Computed values

Formula & Space group & System & Theory & Result \\
\hline
LaIrSbO(100) & P4/nmm, no. 129 & 12.6 Å thick film & r2SCAN & mean nearest-neighbour distance 2.449 Å; slab thickness between the outermost nuclei 11.19 Å; separation of the closest pair of atoms 2.339 Å \\
Ti2TaNi2Al5(100) & P4/mbm, no. 127 & 4.3 Å thick film & r2SCAN & mean nearest-neighbour distance 2.437 Å; slab thickness between the outermost nuclei 3.554 Å; separation of the closest pair of atoms 2.214 Å \\
Ca5PdAg4(101) & P4/mmm, no. 123 & 14.1 Å thick film & r2SCAN & mean nearest-neighbour distance 3.034 Å; slab thickness between the outermost nuclei 13.30 Å; separation of the closest pair of atoms 2.815 Å \\
BiSbTe3 & R3m, no. 160 & 2D sheet, 3-layer-thick film & r²SCAN+D3(BJ) & mean nearest-neighbour distance 3.057 Å; vertical height h between the lowest and highest atoms 28.29 Å; mean layer spacing 10.42 Å \\